DFT results

LDA predicts that ordered SnS1.5Se0.5 (Cm) (ordered, space group Cm, 33% unlike pairs) has a formation energy of -0.48 eV per atom.
PBE+U gives Eu2MgBSi2 (Fddd) a formation energy of -0.23 eV per atom.
r²SCAN predicts that ordered Ta1.5Nb1.5CS2 (P-3m1) has a formation energy of -0.64 eV per atom.
rev-vdW-DF2 gives InAgTe2 (P-4m2) a formation energy of -0.19 eV per atom. In the lab, InAgTe2 (I-42d) shows a formation enthalpy of -123 kJ/mol.
LDA predicts that ordered TiPtS0.5Se3.5 (P3m1) (remark: doubtful: it includes the strain energy of another functional's geometry) has a formation energy of -0.77 eV per atom.
PET-MAD-S 1.6 (machine-learned potential) gives Al3GaNSb3 (Cm) a formation energy of -0.17 eV per atom.
vdW-DF-C09 predicts that Al2CuTa (I-4m2) (remark: doubtful: it includes the strain energy of another functional's geometry) has a formation energy of -0.09 eV per atom.
PBE+rVV10L gives Sr2PbTiO6 (P4mm) a formation energy of -2.45 eV per atom.
LAK gives NiCoRuGe6 (C2/m) (remark: doubtful: it includes the strain energy of another functional's geometry) a formation energy of 0.05 eV per atom.
PBE gives Zr2AlC MAX phase (P63/mmc) (remark: doubtful: it includes the strain energy of another functional's geometry) a formation energy of -0.70 eV per atom.
LDA predicts that AgAuMg2 (Fm-3m) has a formation energy of -0.47 eV per atom.
PBE gives ordered In0.4Ga0.2Al0.4P (R3m) (remark: doubtful: it includes the strain energy of another functional's geometry) a formation energy of -0.39 eV per atom.